r²SCAN+U shifted to the HSE06 gap predicts that Pr3MoO7 (P212121) has a refractive index at long wavelengths of 2.19, an electronic permittivity of 4.80, a refractive index at 589 nm of 2.33, a birefringence at long wavelengths of 0.074, a birefringence at 589 nm of 0.110 and an onset of direct absorption at 1 per μm of 2.16 eV.